DFT results

r2SCAN with HSE06 band edges gives the Mo(V) defect in K3VO3S (P21/m) (remark: further charges may be stable) a number of unpaired electrons in the +1 charge state of 0.00 and a number of unpaired electrons in the 0 charge state of 1. r2SCAN with HSE06 band edges gives Eu on Mg's site in MgAl2S4 (Pnma) a number of unpaired electrons in the +1 charge state of 6 and a number of unpaired electrons in the 0 charge state of 7. r2SCAN with HSE06 band edges predicts that Al on N's site in Ca3AlN3 (P21/c) (site 4e at 0.34 0.07 0.68) has a number of unpaired electrons in the +4 charge state of 0.00, a number of unpaired electrons in the +3 charge state of 1, a number of unpaired electrons in the +1 charge state of 1, a number of unpaired electrons in the 0 charge state of 0.00, a number of unpaired electrons in the -1 charge state of 1 and a number of unpaired electrons in the -2 charge state of 0.00. r2SCAN with HSE06 band edges predicts that the F(O) defect in brannerite-type ZnV2O6 (C2/m) (site 4i at 0.35 0 0.89) has a number of unpaired electrons in the +1 charge state of 0.00 and a number of unpaired electrons in the 0 charge state of 1. r2SCAN with HSE06 band edges predicts that the Hf(i) defect in ordered Hf0.875Zr0.125O2 (P-1) (remark: further charges may be stable) has a number of unpaired electrons in the +4 charge state of 0.00, a number of unpaired electrons in the +3 charge state of 1, a number of unpaired electrons in the +2 charge state of 0.00, a number of unpaired electrons in the +1 charge state of 1 and a number of unpaired electrons in the 0 charge state of 0.00. r2SCAN with HSE06 band edges gives the Cr(Y) defect in Y4Si2O7S3 (I41/amd) (site 16g at 0.17 0.42 0.88) a number of unpaired electrons in the +1 charge state of 2, a number of unpaired electrons in the 0 charge state of 3, a number of unpaired electrons in the -1 charge state of 4 and a number of unpaired electrons in the -2 charge state of 5. r2SCAN with HSE06 band edges gives the V(S) defect in stannite CuZn2GaS4 a number of unpaired electrons in the +2 charge state of 0.00, a number of unpaired electrons in the 0 charge state of 0.00, a number of unpaired electrons in the -1 charge state of 1 and a number of unpaired electrons in the -2 charge state of 0.00. r2SCAN+rVV10 with HSE06 band edges predicts that the V(Cd) defect in ordered CdTe0.75S0.25 (Pmm2) (site 1b at 0 0.5 0.06) has a number of unpaired electrons in the 0 charge state of 0.00, a number of unpaired electrons in the -1 charge state of 1 and a number of unpaired electrons in the -2 charge state of 0.00. r2SCAN with HSE06 band edges predicts that the V(P) defect in FePS (P21/c) (remark: further charges may be stable) has a number of unpaired electrons in the 0 charge state of 3 and a number of unpaired electrons in the -1 charge state of 2. r2SCAN+rVV10 with HSE06 band edges gives the V(S) defect in ordered Zr0.5Ti0.5S2 (C2/m) (site 4i at 0.12 0 0.77) (remark: further charges may be stable) a number of unpaired electrons in the +2 charge state of 0.00 and a number of unpaired electrons in the +1 charge state of 1. r2SCAN with HSE06 band edges predicts that interstitial N in ThNF (R-3m) has a number of unpaired electrons in the 0 charge state of 1, a number of unpaired electrons in the -1 charge state of 0.00 and a number of unpaired electrons in the -3 charge state of 0.00. r2SCAN with HSE06 band edges predicts that the V(In) defect in ordered In0.25Al0.75P (P-43m) (remark: further charges may be stable) has a number of unpaired electrons in the +3 charge state of 0.00, a number of unpaired electrons in the 0 charge state of 3, a number of unpaired electrons in the -1 charge state of 2, a number of unpaired electrons in the -2 charge state of 1 and a number of unpaired electrons in the -3 charge state of 0.00. r2SCAN with HSE06 band edges gives the V(K) defect in K2Na4Be2O5 (P42/mnm) (remark: further charges may be stable) a number of unpaired electrons in the 0 charge state of 1 and a number of unpaired electrons in the -1 charge state of 0.00. r2SCAN with HSE06 band edges gives B on C's site in Al2CS (P-4m2) a number of unpaired electrons in the +1 charge state of 2 and a number of unpaired electrons in the 0 charge state of 1. r2SCAN with HSE06 band edges predicts that Sr on Ag's site in delafossite AgScO2 (R-3m) (remark: further charges may be stable) has a number of unpaired electrons in the +1 charge state of 0.00 and a number of unpaired electrons in the 0 charge state of 1. r2SCAN with HSE06 band edges gives the V(Hg) defect in AgHg2GaS4 (I-42m) (remark: further charges may be stable) a number of unpaired electrons in the +4 charge state of 0.00, a number of unpaired electrons in the +2 charge state of 0.00, a number of unpaired electrons in the -1 charge state of 1 and a number of unpaired electrons in the -2 charge state of 0.00. r2SCAN with HSE06 band edges predicts that the Cd(Li) defect in wurtz-stannite Li2CdSiS4 has a number of unpaired electrons in the +1 charge state of 0.00, a number of unpaired electrons in the 0 charge state of 1 and a number of unpaired electrons in the -1 charge state of 0.00. r2SCAN+rVV10 with HSE06 band edges predicts that the Fe(Zn) defect in Zn3BeTe4 (I-42m) (site 2a at 0 0 0) has a number of unpaired electrons in the +1 charge state of 5, a number of unpaired electrons in the 0 charge state of 4 and a number of unpaired electrons in the -1 charge state of 3. r2SCAN with HSE06 band edges predicts that the Fe(Ta) defect in weberite-type Y3TaO7 (C2221) (remark: further charges may be stable) has a number of unpaired electrons in the +1 charge state of 4, a number of unpaired electrons in the 0 charge state of 3, a number of unpaired electrons in the -1 charge state of 4, a number of unpaired electrons in the -2 charge state of 5 and a number of unpaired electrons in the -3 charge state of 4. r2SCAN with HSE06 band edges predicts that Br on S's site in IrPS (P213) (remark: further charges may be stable) has a number of unpaired electrons in the +1 charge state of 0.00 and a number of unpaired electrons in the 0 charge state of 1. r2SCAN with HSE06 band edges gives the Sc(i) defect in SrSc2O4 (Pnma) a number of unpaired electrons in the +3 charge state of 0.00, a number of unpaired electrons in the +2 charge state of 1, a number of unpaired electrons in the +1 charge state of 0.00 and a number of unpaired electrons in the 0 charge state of 3. r2SCAN with HSE06 band edges gives the V(Al) defect in rhombohedral LaAlO3 (remark: further charges may be stable) a number of unpaired electrons in the +3 charge state of 0.00, a number of unpaired electrons in the +1 charge state of 0.00, a number of unpaired electrons in the -2 charge state of 1 and a number of unpaired electrons in the -3 charge state of 0.00. r2SCAN with HSE06 band edges predicts that the Cu(Ge) defect in SrCu2GeS4 (P3221) (remark: further charges may be stable) has a number of unpaired electrons in the -2 charge state of 1 and a number of unpaired electrons in the -3 charge state of 0.00. r2SCAN+rVV10 with HSE06 band edges gives Ga vacancy in GaPoBr (P21/c) a number of unpaired electrons in the +3 charge state of 0.00, a number of unpaired electrons in the +1 charge state of 0.00, a number of unpaired electrons in the 0 charge state of 1, a number of unpaired electrons in the -1 charge state of 0.00, a number of unpaired electrons in the -2 charge state of 1 and a number of unpaired electrons in the -3 charge state of 0.00.